Simulation summary

Calculations on SiGeO4 in P1 with DFT-r2SCAN yield an ε∞ (isotropic average) of 2.640 and a directionally averaged long-wavelength refractive index of 1.625.
With DFT-HSE06, we obtain for Ga3AlPAs3 in Pmm2 a calculated Eg (direct) of 1.898 eV.
With r²SCAN+D3(BJ), we obtain for CaTiV2O8 in I-4m2 a volume of 11.7 Å^3/atom.
With DFT (LDA), we obtain for Zr4P2Se3S in Pm a volume of 20.7 Å^3/atom.
With DFT-HSE06, we obtain for La2GaSi in Pmc2_1 an average DOS within approximately ±0.2 eV of the Fermi level of 0.747 states/eV per atom.
With optPBE-vdW, we obtain for LaLu2Cu in P4mm an average DOS within approximately ±0.4 eV of the Fermi level of 1.319 states/eV per atom.
Calculations on TiTaNb2 in F-43m with BEEF-vdW (remark: without LO-TO splitting) yield a highest optical phonon frequency at Γ of 207 cm-1.
With DFT-r2SCAN, we obtain for CoCuPd8 in Cmmm a net magnetic moment μ of 0.46 μB per atom.